First-principles data

With r2SCAN meta-GGA, we obtain for Pd3Sr2O8 (#166) an average vibrational frequency of the strontium atoms of 156 cm⁻¹, an average vibrational frequency of the palladium atoms of 259 cm⁻¹ and an average vibrational frequency of the oxygen atoms of 453 cm⁻¹.
With r2SCAN+rVV10, we obtain for ScNaCs2P2 (#72) an average vibrational frequency of the cesium atoms of 57 cm⁻¹, an average vibrational frequency of the sodium atoms of 166 cm⁻¹, an average vibrational frequency of the scandium atoms of 221 cm⁻¹ and an average vibrational frequency of the phosphorus atoms of 208 cm⁻¹.
Calculations on Sr2Cu(BO3)2 (P21/c) with r2SCAN meta-GGA yield an average vibrational frequency of the strontium atoms of 139 cm⁻¹, an average vibrational frequency of the copper atoms of 223 cm⁻¹, an average vibrational frequency of the boron atoms of 888 cm⁻¹ and an average vibrational frequency of the oxygen atoms of 476 cm⁻¹.
Calculations on γ-BeNa2F4 with r2SCAN meta-GGA yield an average vibrational frequency of the sodium atoms of 205 cm⁻¹, an average vibrational frequency of the beryllium atoms of 720 cm⁻¹ and an average vibrational frequency of the fluorine atoms of 297 cm⁻¹.
With r2SCAN meta-GGA, we obtain for Ti2Sr2As2OF2 (#139) an average vibrational frequency of the strontium atoms of 129 cm⁻¹, an average vibrational frequency of the titanium atoms of 218 cm⁻¹, an average vibrational frequency of the arsenic atoms of 153 cm⁻¹, an average vibrational frequency of the oxygen atoms of 421 cm⁻¹ and an average vibrational frequency of the fluorine atoms of 258 cm⁻¹.
Calculations on ScNiZnO4 (#15) with r2SCAN+U yield an average vibrational frequency of the zinc atoms of 179 cm⁻¹, an average vibrational frequency of the nickel atoms of 282 cm⁻¹, an average vibrational frequency of the scandium atoms of 286 cm⁻¹ and an average vibrational frequency of the oxygen atoms of 447 cm⁻¹.
With r2SCAN meta-GGA, we obtain for Heusler FeCo2Ge (#225) an average vibrational frequency of the cobalt atoms of 214 cm⁻¹, an average vibrational frequency of the iron atoms of 221 cm⁻¹ and an average vibrational frequency of the germanium atoms of 192 cm⁻¹.
With r2SCAN meta-GGA, we obtain for Sc5CuSe8 (#216) an average vibrational frequency of the copper atoms of 105 cm⁻¹, an average vibrational frequency of the scandium atoms of 203 cm⁻¹ and an average vibrational frequency of the selenium atoms of 140 cm⁻¹.
Calculations on BiGeTe3 (#162) with r2SCAN+rVV10 yield an average vibrational frequency of the bismuth atoms of 69 cm⁻¹, an average vibrational frequency of the germanium atoms of 185 cm⁻¹ and an average vibrational frequency of the tellurium atoms of 94 cm⁻¹.
Calculations on AgRb2BrF8 (#71) with r2SCAN meta-GGA yield an average vibrational frequency of the rubidium atoms of 77 cm⁻¹, an average vibrational frequency of the silver atoms of 199 cm⁻¹, an average vibrational frequency of the bromine atoms of 216 cm⁻¹ and an average vibrational frequency of the fluorine atoms of 259 cm⁻¹.
With r2SCAN+rVV10, we obtain for Lu2CAt2 (#164) an average vibrational frequency of the lutetium atoms of 105 cm⁻¹, an average vibrational frequency of the carbon atoms of 373 cm⁻¹ and an average vibrational frequency of the astatine atoms of 78 cm⁻¹.
Calculations on CaNb4O11 (P6322) with r2SCAN meta-GGA yield an average vibrational frequency of the calcium atoms of 174 cm⁻¹, an average vibrational frequency of the niobium atoms of 240 cm⁻¹ and an average vibrational frequency of the oxygen atoms of 431 cm⁻¹.
With r2SCAN meta-GGA, we obtain for Ag2LaSi2 (#139) an average vibrational frequency of the lanthanum atoms of 108 cm⁻¹, an average vibrational frequency of the silver atoms of 101 cm⁻¹ and an average vibrational frequency of the silicon atoms of 266 cm⁻¹.
Calculations on RhLa4O7 (#12) with r2SCAN meta-GGA yield an average vibrational frequency of the lanthanum atoms of 136 cm⁻¹, an average vibrational frequency of the rhodium atoms of 189 cm⁻¹ and an average vibrational frequency of the oxygen atoms of 350 cm⁻¹.
With r2SCAN meta-GGA, we obtain for Pd2La5O12 (#12) an average vibrational frequency of the lanthanum atoms of 134 cm⁻¹, an average vibrational frequency of the palladium atoms of 258 cm⁻¹ and an average vibrational frequency of the oxygen atoms of 378 cm⁻¹.
Calculations on KRbS (#62) with r2SCAN+rVV10 yield an average vibrational frequency of the rubidium atoms of 67 cm⁻¹, an average vibrational frequency of the potassium atoms of 126 cm⁻¹ and an average vibrational frequency of the sulfur atoms of 155 cm⁻¹.
With r2SCAN+rVV10, we obtain for V2O5 (#12) an average vibrational frequency of the vanadium atoms of 370 cm⁻¹ and an average vibrational frequency of the oxygen atoms of 446 cm⁻¹.
With r2SCAN meta-GGA, we obtain for 6H-perovskite Ir2ZrBa3O9 an average vibrational frequency of the barium atoms of 100 cm⁻¹, an average vibrational frequency of the zirconium atoms of 230 cm⁻¹, an average vibrational frequency of the iridium atoms of 201 cm⁻¹ and an average vibrational frequency of the oxygen atoms of 409 cm⁻¹.
With r2SCAN+U, we obtain for Ni4ZnO8 (#166) an average vibrational frequency of the zinc atoms of 162 cm⁻¹, an average vibrational frequency of the nickel atoms of 340 cm⁻¹ and an average vibrational frequency of the oxygen atoms of 500 cm⁻¹.
Calculations on CrAlMgO4 spinel (#74) with r2SCAN+U yield an average vibrational frequency of the magnesium atoms of 363 cm⁻¹, an average vibrational frequency of the aluminum atoms of 415 cm⁻¹, an average vibrational frequency of the chromium atoms of 335 cm⁻¹ and an average vibrational frequency of the oxygen atoms of 505 cm⁻¹.
With r2SCAN meta-GGA, we obtain for Tb2FeC4 (Ibam) a phonon band centre of 422 cm⁻¹, a Debye temperature θD from the average phonon frequency of 809 K, a largest gap in the vibrational density of states (VDOS) of 613 cm⁻¹, a vibrational zero-point energy of 78.4 meV per atom and an isochoric specific heat capacity (298 K) of 0.297 J/g·K.
Calculations on Co3YO6 (#12) with r2SCAN+U yield an average vibrational frequency of the yttrium atoms of 170 cm⁻¹, an average vibrational frequency of the cobalt atoms of 357 cm⁻¹ and an average vibrational frequency of the oxygen atoms of 520 cm⁻¹.
Calculations on VAg2BaS4 (#23) with r2SCAN meta-GGA yield an average vibrational frequency of the silver atoms of 71 cm⁻¹, an average vibrational frequency of the barium atoms of 75 cm⁻¹, an average vibrational frequency of the vanadium atoms of 252 cm⁻¹ and an average vibrational frequency of the sulfur atoms of 211 cm⁻¹.
With r2SCAN meta-GGA, we obtain for antifluorite Li2S (Fm-3m) an average vibrational frequency of the lithium atoms of 344 cm⁻¹ and an average vibrational frequency of the sulfur atoms of 215 cm⁻¹.
With r2SCAN meta-GGA, we obtain for Ru7IrO16 (Immm) an average vibrational frequency of the ruthenium atoms of 254 cm⁻¹, an average vibrational frequency of the iridium atoms of 204 cm⁻¹ and an average vibrational frequency of the oxygen atoms of 500 cm⁻¹.
Calculations on TlKO (#12) with r2SCAN+rVV10 yield an average vibrational frequency of the potassium atoms of 134 cm⁻¹, an average vibrational frequency of the thallium atoms of 76 cm⁻¹ and an average vibrational frequency of the oxygen atoms of 293 cm⁻¹.
With r2SCAN meta-GGA, we obtain for LaAuOSe (Cmme) an average vibrational frequency of the lanthanum atoms of 128 cm⁻¹, an average vibrational frequency of the gold atoms of 77 cm⁻¹, an average vibrational frequency of the oxygen atoms of 352 cm⁻¹ and an average vibrational frequency of the selenium atoms of 142 cm⁻¹.
Calculations on MgY2Te4 (#12) with r2SCAN+rVV10 yield an average vibrational frequency of the yttrium atoms of 134 cm⁻¹, an average vibrational frequency of the magnesium atoms of 178 cm⁻¹ and an average vibrational frequency of the tellurium atoms of 99 cm⁻¹.
Calculations on TlPd5As (#123) with r2SCAN meta-GGA yield an average vibrational frequency of the palladium atoms of 127 cm⁻¹, an average vibrational frequency of the thallium atoms of 91 cm⁻¹ and an average vibrational frequency of the arsenic atoms of 188 cm⁻¹.
With r2SCAN meta-GGA, we obtain for CsIO3 (#160) an average vibrational frequency of the cesium atoms of 63 cm⁻¹, an average vibrational frequency of the iodine atoms of 188 cm⁻¹ and an average vibrational frequency of the oxygen atoms of 372 cm⁻¹.
With r2SCAN meta-GGA, we obtain for LaRbO2 (#166) an average vibrational frequency of the rubidium atoms of 85 cm⁻¹, an average vibrational frequency of the lanthanum atoms of 134 cm⁻¹ and an average vibrational frequency of the oxygen atoms of 292 cm⁻¹.
Calculations on KSi2N3 (Cmc21) with r2SCAN meta-GGA yield an average vibrational frequency of the potassium atoms of 210 cm⁻¹, an average vibrational frequency of the silicon atoms of 523 cm⁻¹ and an average vibrational frequency of the nitrogen atoms of 625 cm⁻¹.